Simulation summary

With DFT (r2SCAN), we obtain for the (010) surface of Be2HgZnSe4 in Cm (9.7 Å film) an electron affinity of 3.8 eV.

With DFT (PBEsol), we obtain for a (10-10)-oriented Sr3PtGa3Ge2 surface in P-62m (t_film = 6.2 Å) a mean distance to the nearest neighbour of 2.809 Å, a distance between the film's outermost nuclei of 5.302 Å and a shortest distance between two atoms of 2.682 Å.